According to HSE06 hybrid DFT, V₄Ga₂O₉ in P3̄c1 has a magnetic moment per atom of 0.00 Bohr magnetons per atom.
According to r²SCAN+U, ZnMnTeO6 in P321 has a magnetic moment per atom of 0.00 Bohr magnetons per atom.
According to r2SCAN meta-GGA, Cd₂Ru₄Ta₃ in I4/mmm (remark: the magnetic order is undecided) has a magnetic moment per atom of 0.04 Bohr magnetons per atom.
According to r2SCAN meta-GGA, DyVO4 in I41/a (remark: 4f moments left out) has a magnetic moment per atom of 0.00 Bohr magnetons per atom.
At the r2SCAN meta-GGA level, Ni3Al9O16 in P1 (remark: the magnetic order is undecided) shows a magnetic moment per atom of 0.04 Bohr magnetons per atom.
According to r2SCAN meta-GGA, Hf₄AsN₄Te in Pmma has a magnetic moment per atom of 0.00 Bohr magnetons per atom.
According to r²SCAN+D4, AlGeTe in P3̄m1 has a magnetic moment per atom of 0.00 Bohr magnetons per atom.
According to r²SCAN+rVV10, ScMg₂LuCs₂Se₆ in P2₁/c has a magnetic moment per atom of 0.00 Bohr magnetons per atom.
At the r2SCAN meta-GGA level, Sn₄Ru₂Sc₆La₂Sr₂N in P4/mmm (remark: the magnetic order is undecided) shows a magnetic moment per atom of 0.02 Bohr magnetons per atom.
At the r²SCAN+rVV10 level, C15 LaRu2 in Fd-3m (remark: the magnetic order is undecided) shows a magnetic moment per atom of 0.10 Bohr magnetons per atom.
According to vdW-DF3-opt2, Li2(NH3)2AsH in C2 has a magnetic moment per atom of 0.00 Bohr magnetons per atom.
According to r2SCAN meta-GGA, Cd₂AgTlSe₂S₂ in Fmm2 has a magnetic moment per atom of 0.00 Bohr magnetons per atom.
At the r2SCAN meta-GGA level, spinel Sc₂MgSe₄ shows a magnetic moment per atom of 0.00 Bohr magnetons per atom.
At the HSE06 hybrid DFT level, GaNaSi₂N₄ in I4̄ shows a magnetic moment per atom of 0.00 Bohr magnetons per atom.
According to r²SCAN+rVV10, Bi₂K₆O in C2/c has a magnetic moment per atom of 0.00 Bohr magnetons per atom.
According to r²SCAN+rVV10, MgSc2O4 in Fd-3m has a magnetic moment per atom of 0.00 Bohr magnetons per atom.
At the r2SCAN meta-GGA level, Ga₂₄Ru₈Ba₇ in P4/mmm shows a magnetic moment per atom of 0.00 Bohr magnetons per atom.
At the r²SCAN+rVV10 level, Mg2Ga4O2S5Cl2 in P-3m1 shows a magnetic moment per atom of 0.00 Bohr magnetons per atom.
At the r2SCAN meta-GGA level, Ga₃ZnNi₄ in Cmmm shows a magnetic moment per atom of 0.00 Bohr magnetons per atom.
At the r²SCANh level, Ga₁₅BiLa₈O₃₆ in Cm shows a magnetic moment per atom of 0.00 Bohr magnetons per atom.
According to r2SCAN meta-GGA, LaCoGe in P4/nmm has a magnetic moment per atom of 0.00 Bohr magnetons per atom.
At the r2SCAN meta-GGA level, AuHf₂P₃O₁₂ in C2 shows a magnetic moment per atom of 0.00 Bohr magnetons per atom.
According to r2SCAN meta-GGA, V₂Cr₂In₃KCl₁₂ in C2 has a magnetic moment per atom of 0.00 Bohr magnetons per atom.
According to r²SCAN+rVV10, MoBi₂O₆ in P4̄2₁m has a magnetic moment per atom of 0.00 Bohr magnetons per atom.
At the r²SCAN+U level, TiO₂-II shows a magnetic moment per atom of 0.00 Bohr magnetons per atom.
At the r²SCAN+rVV10 level, RuAlHg₆Mg₈Te₁₆ in Cm shows a magnetic moment per atom of 0.00 Bohr magnetons per atom.
According to r2SCAN meta-GGA, Y₃Si₂ in P4/mbm (remark: the magnetic order is undecided) has a magnetic moment per atom of 0.14 Bohr magnetons per atom.
According to r2SCAN meta-GGA, OsCa₁₈O₁₉ in R3̄ has a magnetic moment per atom of 0.00 Bohr magnetons per atom.
According to r2SCAN meta-GGA, Zr12CdTlC6Te4 in Amm2 has a magnetic moment per atom of 0.00 Bohr magnetons per atom.
According to r²SCAN+rVV10, rhombohedral Sb in R-3m has a magnetic moment per atom of 0.00 Bohr magnetons per atom.
At the r2SCAN meta-GGA level, PdIr₄RhMn₅ in P4/mmm (remark: the magnetic order is undecided) shows a magnetic moment per atom of 0.00 Bohr magnetons per atom.
According to r2SCAN meta-GGA, Ir₄PbBa₃K₈O₁₆ in Fmm2 has a magnetic moment per atom of 0.00 Bohr magnetons per atom.